## Al1 Be2 C2 Li1 (space group #160)
an independent-particle absorption spectrum (r2SCAN, shifted to HSE06's gap) results
IPA optical dielectric constant: 6.46
IPA birefringence Δn(0) in the static limit: 0.039
index of refraction n(λ → ∞) at the independent-particle level: 2.54
spread of the absorption onset energy E_onset between polarisations: 1.04 eV
theoretical offset of the absorption edge above E_g: 1.94 eV

## Ca2 N4 W1 Zn1 (space group #82)
r2SCAN with independent particles and HSE06's gap results
IPA optical dielectric constant: 5.41
Abbe number V_d: 17.5
spread of the absorption onset energy E_onset between polarisations: 0.01 eV
maximum theoretical power conversion efficiency (PCE) of a solar absorber layer 500 nm thick: 0.0 %
α at λ = 589 nm: 0.00 per μm

## Ag1 I2 (space group #166)
r2SCAN+rVV10 with independent particles and HSE06's gap results
IPA optical dielectric constant: 4.77
spread of the absorption onset energy E_onset between polarisations: 0.09 eV
maximum theoretical power conversion efficiency (PCE) of a solar absorber layer 500 nm thick: 4.4 %
α at λ = 589 nm: 0.03 per μm

## Ge1 S1 Se1 (space group #59)
r2SCAN+rVV10 with independent particles and r2SCAN+rVV10's gap results
IPA optical dielectric constant: 7.34
spread of the absorption onset energy E_onset between polarisations: 0.95 eV

## Ba10 Cl3 I9 Te8 (space group #75)
r2SCAN+rVV10 with independent particles and HSE06's gap results
IPA optical dielectric constant: 6.49
spread of the absorption onset energy E_onset between polarisations: 1.45 eV
maximum theoretical power conversion efficiency (PCE) of a solar absorber layer 500 nm thick: 29.1 %
α at λ = 589 nm: 20.53 per μm

## W2O3Cl6 (space group Cmm2)
an independent-particle absorption spectrum (r2SCAN+D4, shifted to HSE06's gap) results
IPA optical dielectric constant: 4.25
IPA birefringence Δn(0) in the static limit: 0.289
index of refraction n(λ → ∞) at the independent-particle level: 2.06
theoretical offset of the absorption edge above E_g: 0.08 eV

## cubic CsGeCl3 (space group Pm-3m)
r2SCAN+rVV10 with independent particles and HSE06's gap results
IPA optical dielectric constant: 5.57
spread of the absorption onset energy E_onset between polarisations: 0.00 eV
α at λ = 589 nm: 7.99 per μm

## Cs2 F7 Sb1 (space group #225), gap: own, wavelength: 589, thickness: 500
r2SCAN with independent particles and r2SCAN's gap results
IPA optical dielectric constant: 2.70

## Be1 Li2 O2 (space group #164), gap: HSE06, wavelength: 589, thickness: 500
r2SCAN+rVV10 with independent particles and HSE06's gap results
IPA optical dielectric constant: 3.01

## La1 Na1 S4 Sn2 (space group #119), gap: own, wavelength: 589, thickness: 500
r2SCAN with independent particles and r2SCAN+rVV10's gap results
IPA optical dielectric constant: 14.33

## ZnAl3HfN5 (space group R3m)
an independent-particle absorption spectrum (r2SCAN+rVV10, shifted to HSE06's gap) results
IPA optical dielectric constant: 5.78
IPA birefringence Δn(0) in the static limit: 0.031
index of refraction n(λ → ∞) at the independent-particle level: 2.40
theoretical offset of the absorption edge above E_g: 0.00 eV

## LiPN2 (space group I-42d)
an independent-particle absorption spectrum (r2SCAN, shifted to HSE06's gap) results
IPA optical dielectric constant: 3.87
IPA birefringence Δn(0) in the static limit: 0.015
index of refraction n(λ → ∞) at the independent-particle level: 1.97
Abbe number V_d: 50.3
spread of the absorption onset energy E_onset between polarisations: 0.36 eV
theoretical offset of the absorption edge above E_g: 1.10 eV

## F2 O3 Sn1 W1 (space group #1)
r2SCAN with independent particles and HSE06's gap results
IPA optical dielectric constant: 4.11
Abbe number V_d: 18.0
spread of the absorption onset energy E_onset between polarisations: 0.26 eV
maximum theoretical power conversion efficiency (PCE) of a solar absorber layer 500 nm thick: 0.1 %
α at λ = 589 nm: 0.00 per μm

## Ga1 Ge1 P1 Si1 (space group #160)
an independent-particle absorption spectrum (r2SCAN, shifted to HSE06's gap) results
IPA optical dielectric constant: 10.68
IPA birefringence Δn(0) in the static limit: 0.068
index of refraction n(λ → ∞) at the independent-particle level: 3.27
spread of the absorption onset energy E_onset between polarisations: 0.18 eV
theoretical offset of the absorption edge above E_g: 1.12 eV

## wolframite-type MgMoO₄
r2SCAN with independent particles and HSE06's gap results
IPA optical dielectric constant: 4.99
Abbe number V_d: 19.4
spread of the absorption onset energy E_onset between polarisations: 0.33 eV
α at λ = 589 nm: 0.00 per μm

## Br3 Nb1 S1 (space group #176)
an independent-particle absorption spectrum (r2SCAN+D4, shifted to HSE06's gap) results
IPA optical dielectric constant: 6.08
spread of the absorption onset energy E_onset between polarisations: 0.11 eV
theoretical offset of the absorption edge above E_g: 0.15 eV